Compound & Space group & Functional & States at the Fermi level per eV per atom of its element (Sr 4d) & States at the Fermi level per eV per atom of its element (Cr 3d) & States at the Fermi level per eV per atom of its element (N 2p) \\
\hline
CrN$_2$Sr & Cmce & r2SCAN & 0.050 & 0.37 & 0.064 \\